Q: What does HSE06 + spin-orbit coupling give for n-type carriers in tetragonal AgScCr2O8 [I-4m2, no. 119]?
A: The Seebeck coefficient (1e+18 cm⁻³ doping, 300 K) is -525 μV K⁻¹, the Seebeck coefficient (1e+19 cm⁻³ doping, 300 K) is -329 μV K⁻¹, the Seebeck coefficient (1e+20 cm⁻³ doping, 300 K) is -148 μV K⁻¹ and the Seebeck coefficient (1e+21 cm⁻³ doping, 300 K) is -38 μV K⁻¹.

Task: estimate the HSE06 + spin-orbit coupling result for n-type carriers in monoclinic Ag2ZnIn2S5 [Cm, no. 8].
Answer: Seebeck coefficient (1e+18 cm⁻³ doping, 300 K) -271 μV K⁻¹, Seebeck coefficient (1e+19 cm⁻³ doping, 300 K) -106 μV K⁻¹ and Seebeck coefficient (1e+20 cm⁻³ doping, 300 K) -29 μV K⁻¹

Q: What does r²SCAN + spin-orbit coupling give for electrons in LiPF6 [R-3]?
A: The Seebeck coefficient (1e+18 cm⁻³ doping, 300 K) is -460 μV K⁻¹, the Seebeck coefficient (1e+19 cm⁻³ doping, 300 K) is -266 μV K⁻¹, the Seebeck coefficient (1e+20 cm⁻³ doping, 300 K) is -100 μV K⁻¹ and the Seebeck coefficient (1e+21 cm⁻³ doping, 300 K) is -24 μV K⁻¹.

Q: What does HSE06 + spin-orbit coupling give for holes in tetragonal In2SeS2 [I4_1md, no. 109]?
A: The Seebeck coefficient (1e+18 cm⁻³ doping, 300 K) is 566 μV K⁻¹, the Seebeck coefficient (1e+19 cm⁻³ doping, 300 K) is 372 μV K⁻¹, the Seebeck coefficient (1e+20 cm⁻³ doping, 300 K) is 209 μV K⁻¹ and the Seebeck coefficient (1e+21 cm⁻³ doping, 300 K) is 109 μV K⁻¹.

Task: estimate the HSE06 + spin-orbit coupling result for n-type carriers in cubic GaTaF6 [Fm-3m, no. 225] (remark: The electrons are so heavy that they may hop rather than move in bands, which the calculation assumes).
Answer: Seebeck coefficient (1e+18 cm⁻³ doping, 300 K) -759 μV K⁻¹, Seebeck coefficient (1e+19 cm⁻³ doping, 300 K) -561 μV K⁻¹, Seebeck coefficient (1e+20 cm⁻³ doping, 300 K) -363 μV K⁻¹ and Seebeck coefficient (1e+21 cm⁻³ doping, 300 K) -167 μV K⁻¹

Q: What does r²SCAN + spin-orbit coupling give for n-type carriers in wurtzite BAs?
A: The Seebeck coefficient (1e+18 cm⁻³ doping, 300 K) is -524 μV K⁻¹, the Seebeck coefficient (1e+19 cm⁻³ doping, 300 K) is -328 μV K⁻¹, the Seebeck coefficient (1e+20 cm⁻³ doping, 300 K) is -149 μV K⁻¹ and the Seebeck coefficient (1e+21 cm⁻³ doping, 300 K) is -64 μV K⁻¹.

Task: estimate the HSE06 + spin-orbit coupling result for holes in hexagonal NaSrP [P-62m, no. 189].
Answer: Seebeck coefficient (1e+18 cm⁻³ doping, 300 K) 440 μV K⁻¹, Seebeck coefficient (1e+19 cm⁻³ doping, 300 K) 247 μV K⁻¹, Seebeck coefficient (1e+20 cm⁻³ doping, 300 K) 89 μV K⁻¹ and Seebeck coefficient (1e+21 cm⁻³ doping, 300 K) 82 μV K⁻¹

Q: What does r²SCAN + spin-orbit coupling give for holes in YScO3 [P63/mmc]?
A: The Seebeck coefficient (1e+18 cm⁻³ doping, 300 K) is 628 μV K⁻¹, the Seebeck coefficient (1e+19 cm⁻³ doping, 300 K) is 431 μV K⁻¹, the Seebeck coefficient (1e+20 cm⁻³ doping, 300 K) is 242 μV K⁻¹ and the Seebeck coefficient (1e+21 cm⁻³ doping, 300 K) is 117 μV K⁻¹.